Computed values

monoclinic LuO₂ (010) (space group C2/m), 7.1 Å film by DFT-LDA → E_vac − E_VBM 4.57 eV
rhombohedral La₈GeTe₄S₃ (space group R3̄m), neutral Teᵢ center, 32-atom cell, from the pure elements by r²SCAN → defect formation enthalpy ΔHf 1.12 eV
hexagonal IrGa₂ (101̄0) (space group P6̄2m), 18.4 Å film by r²SCAN+SOC → computed Eg 0.00 eV
monoclinic Mn₂FePtNiPd₇ (space group Cm) by r²SCAN → formation energy -0.31 eV/atom
rhombohedral Hf₂Mo₃Cr (space group R3̄m), Fe(Cr) center, 1 in 4 by HSE → D(E) averaged from about 0.4 eV below to about 0.4 eV above EF 0.543 states/eV per atom, electron spin polarization in an energy window around EF 10.84 %, net spin magnetisation per cell 6.312 μ_B, maximum atom-resolved spin moment 3.183 μ_B
orthorhombic V₁₂MnAl₃ (space group Pmmm), neutral Vac(Al) center (site 1 of 2), 32-atom cell, from the pure elements by r²SCAN+rVV10 → defect formation enthalpy ΔHf 4.07 eV
orthorhombic CdHg₂Te₃ (space group Pmm2), neutral V(Hg) center (site 3 of 3), 24-atom cell, from the pure elements by r²SCAN+SOC (remark: doubtful: it includes the strain energy of another functional's geometry) → defect formation enthalpy ΔHf 1.75 eV
orthorhombic MgCu₂O₃ (010) (space group Pmmn), 18.7 Å film by GGA-PBEsol → D(E) averaged from about 0.2 eV below to about 0.2 eV above EF 0.473 states/eV per atom
Ga2AsSb (space group I-42d), Ge substituting for As, 1 in 8 by GGA-PBEsol (remark: doubtful) → substitution energy 0.87 eV
trigonal In₂Al₆P₅As₃ (space group P3m1), neutral As(Al) center (site 4 of 6), 64-atom cell, from the pure elements by r²SCAN → defect formation enthalpy ΔHf 2.72 eV
Al (space group R-3m), (10-10) surface, 10.7 Å film by r²SCAN → surface formation energy 1.02 J m⁻²; vs expt.: Al (fcc, Fm-3m): mean surface energy = 1.14 J/m²
cubic Ag₇Sn (space group Fm3̄m), neutral Agᵢ center, 32-atom cell by BEEF-vdW (remark: doubtful) → D(E) averaged from about 0.4 eV below to about 0.4 eV above EF 0.299 states/eV per atom
tetragonal RuRhNi₂Al₄ (space group P4/mmm), Ag(Ru) center, 1 in 4 by DFT-LDA → D(E) averaged from about 0.4 eV below to about 0.4 eV above EF 0.454 states/eV per atom
SrNi2Ge (space group P63/mmc), Cu substituting for Ni, 1 in 16 by r²SCAN+rVV10 → substitution energy 0.21 eV
tetragonal Ru₃PtGeSi₃ (110) (space group P4mm), 10.6 Å film by r²SCAN → work function Φ 4.85 eV
Ir8Rh (space group I4/mmm) by r²SCAN+SOC → D(E) averaged from about 0.2 eV below to about 0.2 eV above EF 0.881 states/eV per atom
monoclinic CdZn₃Te₄ (010) (space group Cm), 10.9 Å film by AM05 (remark: doubtful: it includes the strain energy of another functional's geometry) → surface formation energy 0.27 J m⁻²
orthorhombic Ba₂Pt₃ (space group Cmce) by HSE → computed Eg 0.00 eV
rhombohedral SrPbSe₂ (112̄0) (space group R3̄m), 6.5 Å film by r²SCAN → computed Eg 0.68 eV
TiSi3O8 (space group P3), neutral O vacancy (site 4 of 4), 36-atom cell by HSE → mean outward NN displacement Δr around the defect -0.334 Å, largest displacement of a host atom 0.392 Å
rhombohedral Mn₃FeS₆ (space group R3̄) by GGA-PBEsol → D(E) averaged from about 0.4 eV below to about 0.4 eV above EF 0.552 states/eV per atom, electron spin polarization in an energy window around EF -17.29 %, maximum atom-resolved spin moment 2.336 μ_B
monoclinic Li₅NbO₅ (space group C2/c), neutral Li(Nb) center, 44-atom cell, from the pure elements by MS1 (remark: doubtful: it includes the strain energy of another functional's geometry) → defect formation enthalpy ΔHf 11.02 eV
monoclinic In₇AlAs₅Sb₃ (space group Pm), P(Sb) center (site 1 of 3), 1 in 6 by MS0 → computed energy of the lowest unoccupied state relative to the highest occupied state 0.000 eV
Al3InBr12 (space group C2) by DD-r²SCANH → computed Eg 5.34 eV
trigonal HfSnSe₂Te₂ (space group P3̄m1), neutral Sn(Se) center, 24-atom cell by rev-vdW-DF2 → D(E) averaged from about 0.4 eV below to about 0.4 eV above EF 0.313 states/eV per atom
monoclinic La₄NiPd₃Zn₂ (space group Cm) by MACE-MPA-0 (machine-learned potential) → volume per atom 22.7 A^3/atom
Ca3PdGa3Ge2 (space group P31m), neutral Ge-on-Pd antisite, 54-atom cell by optB88-vdW → D(E) averaged from about 0.4 eV below to about 0.4 eV above EF 0.278 states/eV per atom
tetragonal InGa₄P₂As₃ (space group I4̄m2), Zn(Ga) center (next to 4 As), 1 in 20 by r²SCAN → cell length a 3.999 Å, lattice parameter c 28.47 Å, average of the 4 shortest interatomic distances from the doping site 2.433 Å, per-atom volume change ΔV/V0 -0.145 %
orthorhombic Ru₂IrCo₃ (space group Amm2), In(Ru) center (site 1 of 2), 1 in 12 by SevenNet-0 (machine-learned potential) → substitution energy 0.68 eV
La2CuSbS5 (space group Ima2), P substituting for Sb, 1 in 4 by PET-OMat-S+D3(BJ) (machine-learned potential) → substitution energy 0.43 eV
trigonal Co₂Ga₂Sn (space group P3̄m1), neutral Ga(Co) center, 30-atom cell, from the pure elements by MACE-MPA-0 (machine-learned potential) → defect formation enthalpy ΔHf 0.55 eV
monoclinic V₄Rh (001) (space group C2/m), 10.5 Å film by HISS → work function Φ 3.91 eV